Calculated properties

Formula & Case & Theory & Remark & net reaction energy (zero at infinitely separated molecule and glass, byproduct evolved as free gas, exothermic negative) [eV] \\
\hline
hydrogenated amorphous silicon, with 10% H (modelled as H12Si108) & reaction Si-H + H2 → Si-H + H2 of one molecule with one Si-H bond, at one 1.49 Å bond picked as typical, with the attacked Si bonded to 1 H and 3 Si, and the leaving H to 1 Si & r2SCAN on r2SCAN+rVV10 geometries & the same calculation in r2SCAN+rVV10 missed its lab check on reaction energies; a learned potential made the glass; some cells of the glass have a lower form; an exchange, so it measures only a rearrangement of the glass & 0.00 \\